DFT results

Compound, Symmetry, Functional, ΔH_f [eV/atom]
LiHCl2, Cm, r²SCAN+rVV10, -1.34
CaCrIn5, "P4/mmm, #123", r2SCAN, -0.22
K3La2CeTe6, C2/m, r²SCAN+rVV10, -1.72
Y2In9Sn, P4/mmm, r2SCAN, -0.29
AuPu(PO4)2, "C2/m, #12", r2SCAN, -2.21
Ce3(BO3)S3, P-1, r2SCAN, -2.86
Cs2Y2NpS6, "C2/m, #12", r²SCAN+rVV10, -2.10
Ti5CrSb2, "I4/mcm, #140", r2SCAN, -0.39
RbMgPuBr6, "P-31c, #163", r²SCAN+U, -1.90
Zr2N2Te, "Immm, #71", r2SCAN, -1.63
Cu2Au4Ga, "I4/mmm, #139", r2SCAN, -0.06
Gd5Mg3, P4/mmm, r2SCAN, -0.07
LaNi9Zn2, "P4/mbm, #127", r2SCAN, -0.18
Fe3Ni2, "P4/mmm, #123", r2SCAN, -0.07
Rb2ThPaTe4, "P2/m, #10", r²SCAN+rVV10, -1.26
NiPd4In5, P4/mmm, r2SCAN, -0.47
ScPd2, Pnma, r2SCAN, -0.91
antiperovskite Co3SnC, Pm-3m, r2SCAN, 0.15
LaNi2SnSb, "P4/nmm, #129", r2SCAN, -0.61
Ca2Pd3Ga4, Fmmm, r2SCAN, -0.63
C7H16N2O4S, P-1, r²SCAN+rVV10, -0.39
Fe2Ni3Ir2, "C2/m, #12", r2SCAN, -0.06
Hf7B6C3, "Cmmm, #65", r2SCAN, -0.99
BaV2F8, C2/m, r²SCAN+U, -3.44